First-principles data

cubic KHgF3(110) on top of cubic InAs(110), fit 2 | r2SCAN+rVV10 | work of separation: 1.26 J/m² | shortest distance across: 2.10 Å | interface dipole: 0.225 eV
P-3m1 Rb2PtC2(11-20) on Fd-3m Ge(111) | r2SCAN+rVV10 | work of separation: 1.00 J/m² | shortest distance across: 2.49 Å | interface dipole: -2.51 eV